DFT results

SnGe2SiO8 (C2, #5) by r²SCAN (remark: doubtful: the cell and its end members may not have kept one structure) -> energy relative to the composition-weighted average of Ge3SiO8 and Sn3SiO8 in their C2 forms 45.19 meV atom⁻¹